| Formula | expt. | Functional | Remark | φBn [eV] | φBp [eV] |
|---|---|---|---|---|---|
| Ti/Si(110) | Ti on Si: Schottky barrier for electrons = 0.5 eV (n-type), Schottky barrier for holes = 0.61 eV (300 K) | r2SCAN with HSE06 band edges | - | 0.204 | 0.915 |
| CaSi on Si(110) | - | r2SCAN with HSE06 band edges | - | 0.532 | 0.587 |
| 1L-MoSi2N4 on a Cu(111) electrode | - | r2SCAN+rVV10 with HSE06 band edges | this method failed a lab check: a barrier's change between two contacts, against spectra | 0.616 | 1.76 |
| Pd(100) (Fm-3m)/Si(100) (Fd-3m) interface | Pd on Si: Schottky barrier for electrons = 0.8 eV (300 K, n-type; average where reported values spread), Schottky barrier for holes = 0.38 eV (p-type) | r2SCAN+rVV10 with HSE06 band edges | this method failed a lab check: a barrier's change between two metals on one substrate | 0.686 | 0.430 |
| Fm-3m Al(111) on Cmcm Ca3VN3(010) | - | r2SCAN+rVV10 with HSE06 band edges | this method failed a lab check: a barrier's change between two metals on one substrate | 0.559 | 1.35 |
| ScSi/ZnSe(001) | - | r2SCAN with HSE06 band edges | this method failed a lab check: a barrier's change between two contacts on one III–V crystal; this method failed a lab check: a barrier's change between two nitrides or other such compounds on Si or Ge | 0.703 | 1.59 |
| YSi2(10-11) (P6/mmm)/AlGaN2(010) (Pmc21) [wurtzite (10-10)] interface | - | r2SCAN+rVV10 with HSE06 band edges | this method failed a lab check: a barrier's change between two metals on one substrate | 2.02 | 2.37 |
| LaZn5(11-21) (P6/mmm)/ZrO2(11-1) (P21/c) interface | - | r2SCAN+rVV10 with HSE06 band edges | this method failed a lab check: a barrier's change between two metals on one substrate | 1.13 | 4.07 |